First-principles data

Compound, Case, Theory, Remark, IM3 adduct electronic energy (vs. free reactants) [kJ mol⁻¹], Electronic energy ΔE of transition state 4 (Si–N bond rupture) referenced to the free reactants [kJ mol⁻¹], Electronic energy change from the isolated reactants to the product complex [kJ mol⁻¹]
NH3-promoted Si–N hydrolysis of the silicon nitride model cluster Si(NHSiH3)(NH2)2-NHSiH3 in water, "3 further explicit waters, etchant at 1 mol/L, associative path", ωB97M-V/SMD//B3LYP-D4, this method missed its lab check, -35.9, -31.6, -104.0
scission of the Si-N bond of Si(NH2)2(OH)-N(SiH3)2 (a Si3N4 model cluster) by H2PO4⁻ in aqueous solution, "3 further explicit waters, etchant at 1 mol/L, associative path", ωB97M-V/SMD//B3LYP-D4, this method missed its lab check, -65.8, -53.7, -73.0